| Compound | Case | Theory | Remark | Result |
|---|---|---|---|---|
| an adlayer of chd on Ru(10-15) | 1.35 nm² cell, chd: 1,3-cyclohexadiene | optB88-vdW//rev-vdW-DF2 | not checked against measurements | mean energy of adsorption per adsorbed species at 0.7 nm⁻² (more negative = stronger binding, zero = unbound) -2.96 eV; mean energy of adsorption per adsorbed species at 1.5 nm⁻² (more negative = stronger binding, zero = unbound) -2.77 eV; mean energy of adsorption per adsorbed species at 3.0 nm⁻² (more negative = stronger binding, zero = unbound) -2.44 eV |
| CH3 adsorbed on Ir(111) | 1.03 nm² cell | RPBE//rev-vdW-DF2 | - | mean energy of adsorption per adsorbed species at 1.0 nm⁻² (more negative = stronger binding, zero = unbound) -1.69 eV; mean energy of adsorption per adsorbed species at 3.9 nm⁻² (more negative = stronger binding, zero = unbound) -1.68 eV; mean energy of adsorption per adsorbed species at 5.8 nm⁻² (more negative = stronger binding, zero = unbound) -1.59 eV; mean energy of adsorption per adsorbed species at 7.8 nm⁻² (more negative = stronger binding, zero = unbound) -1.48 eV; mean energy of adsorption per adsorbed species at 8.7 nm⁻² (more negative = stronger binding, zero = unbound) -1.33 eV; mean energy of adsorption per adsorbed species at 9.7 nm⁻² (more negative = stronger binding, zero = unbound) -1.19 eV |
| NO adsorbed on Mo(111) | 1.2 nm² cell | rev-vdW-DF2 | the surface itself rearranges | mean energy of adsorption per adsorbed species at 15.8 nm⁻² (more negative = stronger binding, zero = unbound) -2.63 eV |
| layer of adsorbed COD on the Rh(211) slab | 1.07 nm² cell, cod: 1,5-cyclooctadiene | RPBE//rev-vdW-DF2 | not checked against measurements | mean energy of adsorption per adsorbed species at 0.9 nm⁻² (more negative = stronger binding, zero = unbound) -0.95 eV; mean energy of adsorption per adsorbed species at 1.9 nm⁻² (more negative = stronger binding, zero = unbound) -0.46 eV; mean energy of adsorption per adsorbed species at 2.8 nm⁻² (more negative = stronger binding, zero = unbound) -0.24 eV |
| an adlayer of NO on Al/Co-terminated CoAl(110) | 0.91 nm² cell | r2SCAN+rVV10//rev-vdW-DF2 | not checked against measurements; the energy of spin polarization is rev-vdW-DF2's; the slab's lower magnetic state isn't used | mean energy of adsorption per adsorbed species at 8.8 nm⁻² (more negative = stronger binding, zero = unbound) -2.36 eV; mean energy of adsorption per adsorbed species at 9.9 nm⁻² (more negative = stronger binding, zero = unbound) -2.28 eV; mean energy of adsorption per adsorbed species at 13.2 nm⁻² (more negative = stronger binding, zero = unbound) -2.05 eV |